DFT results

We ran r2SCAN on calcium gallium sulfide (010) (Fddd, #70) (top layer S, then 2 Ca, from the bulk band edges) and found that its CBM depth below vacuum is 2.62 eV. We ran r2SCAN on the (210) surface of HfCuGe (Pnma) (ending in Ge over Hf) and found that its surface energy is 1.56 J/m^2. When P on the Si site in zircon-type ZrSiO4 is calculated with r2SCAN with HSE06 band edges, the emission FWHM at 300 K for hole capture in charge state 0 is 0.65 eV. When a dilute Cu solute in Ta3GaC2 (P63/mmc) is calculated with r2SCAN (remark: it replaces Ga), the solution energy at the solubility limit is 0.76 eV and the solute-induced volume change is 0.0 Å³ per solute atom. We ran HSE06 on the complex formed by F on the O site and Ge on the Zr site in m-zirconium(IV) oxide and found that its defect magnetic moment μ in the q = +1 state is 0 Bohr magnetons and its defect magnetic moment μ in the q = -1 state is 0 Bohr magnetons. When a H vacancy in C6H3N2SBr (P-1, #2) (2i site at (0.16, 0.39, 0.13), in equilibrium with the host's decomposition products) is calculated with r2SCAN+rVV10 with HSE06 band edges (remark: further charges may be stable), the formation energy with the Fermi level at midgap is 1.80 eV. When a neutral Ru vacancy in TaRu7 (P-6m2, #187) (under Ru-rich conditions, 3j site with fractional coordinates 0.5, 0.5, 0) is calculated with r2SCAN, the unrelaxed formation energy E_f is 2.58 eV and the change in total magnetic moment is 0.0 Bohr magnetons. When Y2SnSe4 (100) (C2/m, #12) (top layer half a layer of Sn, then Se) is calculated with r2SCAN+rVV10, the shift of the outer Sn atoms toward the vacuum, relative to the slab midplane is -0.37 Å. When ScAlCO (11-20) (P63mc, #186) (top layer ScAlCO, then ScAlCO, from the bulk band edges) is calculated with r2SCAN, the CBM depth below vacuum is 2.74 eV. We ran HSE06 on the (10-1) facet of GSO (gadolinium orthosilicate) (top layer O, then 2 O, from the bulk band edges) and found that its VBM depth below vacuum is 7.52 eV. We ran r2SCAN with HSE06 band edges on In on Zn's site in RbZn2(HPO4)(PO4) (P-1) (site 2i at 0.31 0.39 0.89) and found that its ZPL energy for hole capture by the -1 charge state is 3.86 eV, its Franck-Condon shift dFC for capture of a hole by a center of charge -1 is 1.68 eV, its mean phonon energy ħω for hole capture at q = -1 is 57 meV, its classical barrier ΔEb for non-radiative hole capture in the -1 charge state is 0.71 eV, its Eem (radiative h⁺ capture, initial charge -1) is 2.18 eV and its emission FWHM at 300 K for hole capture in charge state -1 is 0.81 eV. When the (113) surface of alpha-HgI2 (P42/nmc) (ending in I over Hg, from the bulk band edges) is calculated with r2SCAN+rVV10, the VBM depth below vacuum is 6.40 eV. When the complex formed by O on the C site and a Si vacancy in β-carborundum is calculated with HSE06 (remark: v_Si can rearrange into a lower defect), the Eb (energy cost of separating the pair) for O_C^•• + V_Si′ -> (O_C–V_Si)^• is 3.54 eV, the Eb (energy cost of separating the pair) for O_C^• + V_Si′ -> (O_C–V_Si)^× is 4.27 eV and the Eb (energy cost of separating the pair) for O_C^× + V_Si′ -> (O_C–V_Si)′ is 4.31 eV. When BaYAgO3 (011) (P21/m, #11) (top layer Ba, then O and AgO, from the bulk band edges) is calculated with r2SCAN, the CBM depth below vacuum is 0.79 eV. When F on the O site in C15H12Br2N2O3 (Cc, #9) (Wyck. 4a, frac. coords. 0.22 0.09 0.71) is calculated with HSE06, the (+/0) defect level above the top of the valence band is 1.70 eV and the (+/0) defect level below the bottom of the conduction band is 1.49 eV. When an O interstitial in Y6WO12 (R-3, #148) (at the allowed chemical potentials that minimize its formation energy) is calculated with r2SCAN with HSE06 band edges, the formation energy with the Fermi level at midgap is 1.59 eV. When Zn on Se's site in ZnBeSe2 (I-42d) is calculated with r2SCAN with HSE06 band edges, the (-/2-) defect level above the top of the valence band is 3.19 eV and the (-/2-) defect level below the bottom of the conduction band is 0.42 eV. When a P interstitial in chalcopyrite GaAs0.5P0.5 is calculated with r2SCAN with HSE06 band edges, the ZPL (e⁻ capture at q = 0) is 1.07 eV, the Franck–Condon relaxation energy on electron trapping by the 0 charge state is 0.25 eV, the mean energy of the phonons coupled to electron capture by a center of charge 0 is 28 meV, the lower bound on the HR factor for electron capture at charge 0 is 8.8, the classical barrier for nonradiative electron capture in the 0 charge state is 0.67 eV and the photoluminescence peak energy for radiative recombination of a conduction-band electron with the defect in charge state 0 is 0.82 eV. We ran r2SCAN with HSE06 band edges on an O interstitial in KScO2 (R-3m, #166) (remark: further charges may be stable) and found that its emission FWHM at 300 K for hole capture in charge state -2 is 0.72 eV. When an O-on-F antisite in Ba5V3O12F (P63/m, #176) is calculated with r2SCAN with HSE06 band edges (remark: further charges may be stable), the (0/-) defect level above the top of the valence band is 2.61 eV and the (0/-) defect level below the bottom of the conduction band is 3.08 eV. We ran RPA+ on r2SCAN's orbitals on migration of the Al interstitial in gallium mononitride (wurtzite, q = +3) (remark: this method missed its lab check) and found that its migration energy within the (0 0 1) plane is 1.32 eV. We ran r2SCAN on Ni2ZrSb (10-10) (P63/mmc, #194) (top layer 2 Sb, then Ni2Zr) and found that its WF is 4.77 eV. We ran r2SCAN with HSE06 band edges on interstitial H in ZrSi2O6 (C2/c) (in the growth that favours it most) (remark: further charges may be stable) and found that its formation energy at the VBM for charge state +1 is -2.36 eV and its formation energy at the VBM for charge state -1 is 7.14 eV. We ran r2SCAN+U on the (0001) surface of CsV(SO4)2 (P-3) (ending in half a plane of Cs over O) and found that its isotropic surface stress f (tensile positive) is 0.0 N/m.